Formula  Symmetry  System  Method  Remark  Result
As3BGa2  I-4m2  (001) biaxial strain, ε = -1.5%  DFT (r2SCAN)  -  energy relative to the unstrained cell 4.599 meV/atom; mean in-plane stress, positive in tension -2.575 GPa
C3GeSi4  Pmm2  -  hybrid DFT (HSE06)  -  density of states within about 0.2 eV of the Fermi level 0.078 states/eV per atom
NbNi2  Immm  -  PET-OMat-S (machine-learned potential)  -  shear modulus (Hill average) 59.06 GPa; Young's modulus (Hill average) 160.2 GPa; Poisson's ratio (Hill average) 0.357; longitudinal speed of sound in a polycrystal 5.474 km/s; transverse speed of sound in a polycrystal 2.584 km/s; elastic Debye temperature 366.7 K
Ag2AlAsS4  P1  -  HISS  doubtful: this method may have relaxed the cell to another structure than the given one  theoretical band gap 2.75 eV
ordered Ga0.5Al0.5Sb  Pmc2_1  -  PET-MAD-S 1.6+D3(BJ) (machine-learned potential)  without LO-TO splitting  highest zone-center phonon frequency 323 cm⁻¹
PdRuZn2  Fm-3m  -  DFT (PBEsol)  -  elastic Debye temperature 381.1 K
NiPtRu4  Cmmm  with the lattice vectors of Fe4PtNi  DFT (LDA)  -  density of states within about 0.2 eV of the Fermi level 0.851 states/eV per atom
Al2Cr3Fe2Re  Fmmm  -  hybrid DFT (HSE06)  -  formation energy 0.62 eV per atom
PbSe3Te2Zn4  Cm  -  hybrid DFT (HSE06)  -  lowest optical phonon at the zone centre (negative if imaginary) 33.13 cm⁻¹
HfNbCSb  P63mc  -  DFT (r2SCAN)  -  volume 16.6 Å³ per atom
TiGeP2O  Cc  -  CAM-B3LYP+SOC  -  lowest optical phonon at the zone centre (negative if imaginary) 81.43 cm⁻¹
Ti2W3S4Se6  P3m1  -  rVV10  -  density of states within about 0.4 eV of the Fermi level 0.452 states/eV per atom; shear modulus (Hill average) 27.94 GPa; Young's modulus (Hill average) 69.46 GPa; elastic constant C11 134.1 GPa; elastic constant C12 17.91 GPa; elastic constant C13 22.63 GPa
CsF4O2OsRb  Cm  -  SevenNet-l3i5 (machine-learned potential)  -  shear modulus (Hill average) 6.94 GPa; Young's modulus (Hill average) 18.33 GPa; highest zone-centre vibration of the computed cell 902.2 cm⁻¹; energy of mixing from Rb2OsO2F4 and Cs2OsO2F4 in the C2/m structure 4.565 meV/atom; Poisson's ratio (Hill average) 0.321; longitudinal speed of sound in a polycrystal 2.286 km/s
MoPtW2  P4/mmm  -  PET-MAD-S 1.6 (machine-learned potential)  -  lowest optical phonon at the zone centre (negative if imaginary) 93.07 cm⁻¹
CuGa2LiSe4  I-4  -0.75% uniaxial deformation along [110]  DFT (r2SCAN)  without LO-TO splitting  highest zone-center phonon frequency 371 cm⁻¹
BaPtSiSn2  I4mm  -  mBEEF  -  volume 24.0 Å³ per atom
Ag2Hg2LaMg  P-3m1  -  hybrid DFT (HSE06)  -  volume 23.5 Å³ per atom
Al2Ga2N3P  P3m1  +2.4% uniaxial deformation along [1-100]  DFT (PBEsol)  -  density of states within about 0.2 eV of the Fermi level 0.056 states/eV per atom; energy relative to the unstrained cell 4.401 meV/atom; uniaxial stress, positive in tension 4.879 GPa
ordered W1.5Mo1.5Pt  P-4m2  -  hybrid DFT (HSE06)  -  theoretical band gap 0.00 eV
PtTeSe  P2/m  -  BEEF-vdW  -  density of states within about 0.4 eV of the Fermi level 0.354 states/eV per atom
ordered AlAs0.25Sb0.75  Amm2  -  revTPSS  -  formation energy -0.15 eV per atom
ordered Mg0.8Zn0.2Se  I-4m2  -  PBEsol+U  -  mean electron effective mass 0.17 electron masses
Ag5Pd  P-62m  -  hybrid DFT (HSE06)  -  density of states within about 0.2 eV of the Fermi level 0.269 states/eV per atom
Hf2S5SeTi  Cm  +1.5% uniaxial deformation along [100]  RS-DDH  -  theoretical band gap 1.07 eV